Relaxed structures from a DFT study of the aqueous cleavage of the Si-O bond of Si(OH)F2-OSi(OH)3 (a cluster model of SiO2) by water (helped by H3PO4); 3 further explicit waters

They can include metastable forms and fragments. Learned potentials proposed many of the starting structures.

An intermediate (2 F, 15 H, 13 O, 1 P and 2 Si atoms, singlet), relaxed in B3LYP-D4 in a continuum of water:
33
pbc="F F F"
O -2.368 -0.278 0.092
Si -1.621 0.656 -1.003
O -2.496 0.731 -2.371
O -1.375 2.139 -0.409
O -0.138 -0.088 -1.344
Si 1.258 0.468 -2.5
O 0.123 1.454 -3.176
F 2.495 0.945 -3.523
F 1.352 -1.082 -2.976
O -1.609 0.119 2.746
O 1.766 0.113 1.352
P 1.276 -1.372 1.535
O 0.653 -1.889 0.276
O 0.389 -1.383 2.799
O 2.515 -2.289 1.868
O -1.932 -2.866 0.18
O -0.045 2.241 1.941
O 2.111 0.846 -1.116
H -2.302 -1.28 0.051
H -2.008 1.088 -3.133
H -0.875 2.243 0.443
H 0.431 2.028 -3.893
H -1.184 1.002 2.655
H -2.007 -0.035 1.857
H 1.941 0.396 0.392
H 0.143 -0.856 -0.724
H -0.47 -0.758 2.787
H 2.994 -2.084 2.692
H -2.085 -3.372 -0.633
H -0.959 -2.737 0.229
H 0.732 1.652 1.856
H 0.279 3.073 2.318
H 3.012 1.172 -1.27

The reactants' complex (2 F, 15 H, 13 O, 1 P and 2 Si atoms, singlet), relaxed in B3LYP-D4 in a continuum of water:
33
pbc="F F F"
O 0.879 2.621 -0.224
Si 1.471 1.922 1.119
O 2.254 0.524 0.795
O 2.407 3.07 1.793
O 0.283 1.477 2.15
Si -1.238 1.289 2.599
O -2.117 0.298 1.698
F -1.227 0.827 4.128
F -1.985 2.699 2.594
O 3.936 0.457 -1.205
O -0.118 0.573 -1.866
P 0.63 -0.808 -1.951
O -0.313 -1.868 -2.598
O 0.818 -1.325 -0.458
O 1.907 -0.667 -2.688
O -1.389 -2.107 1.037
O -2.529 0.558 -1.095
O -2.596 -2.21 -1.414
H 0.525 2.014 -0.909
H 2.992 0.534 0.106
H 2.822 2.909 2.654
H -1.835 -0.657 1.522
H 4.673 -0.165 -1.104
H 3.301 0.02 -1.823
H -1.11 0.568 -1.54
H -1.22 -2.03 -2.162
H 1.364 -0.705 0.112
H -0.527 -1.958 0.588
H -1.234 -2.774 1.723
H -2.797 -0.367 -1.284
H -2.496 0.602 -0.116
H -3.185 -2.923 -1.703
H -2.345 -2.397 -0.479
